First-principles data

We ran WC on Br2 Cl2 Li2 Mg1 [Cmmm] and found that its conduction-band effective mass is 0.32 m₀.